Compound  Case  Functional  Remark  Quadrupolar coupling constant of ⁹¹Zr [MHz]  EFG asymmetry parameter η  net spin within the atom's Voronoi cell [electrons]  s-projected spin magnetization within the atom's PAW sphere [electrons]  p-orbital spin population in the atom's PAW sphere [electrons]  d contribution to the site's PAW-sphere spin magnetisation [electrons]
monoclinic zirconium(IV) oxide  Ge–La defect pair (Ge_Zr–La_Zr), charge 0, spin 1/2, about C1 symmetry, nucleus: Zr with 7 O at 2.06 to 2.21 Å, 2.18 Å from the atom with the most spin  HSE06  a lower, rearranged state exists  -25.7  0.73  -0.007  -0.001  -0.001  -0.005